DFT results

The reaction O-H* + Ru(cymene)(chd) → O-Ru(cymene)(chd·H)* (Ru(cymene)(chd) = (1,3-cyclohexadiene)(p-cymene)ruthenium) at a full inhibitor layer of (dimethylamino)trimethylsilane (bound by SiMe3(NMe2) + H* → SiC3H9* + C2H7N; 2.8 per nm²) on amorphous SiO2 with 4.1×10¹⁴ OH/cm² (1.45 nm² periodic slab model) was studied in rev-vdW-DF2//r2SCAN+rVV10 (remark: not checked against measurements; a spectator ligand has slipped on or left its metal; one patch of a glass that a learned potential made; the slab has a lower form), where its transition-state energy relative to the separated reactants equals 2.50 eV, its Ea from the adsorbed state equals 3.09 eV, its change in transition-state energy on inhibition, inhibited minus uninhibited, most favourable site on each surface equals 2.98 eV and its adsorbed-product state energy with respect to the isolated reactants equals 1.66 eV.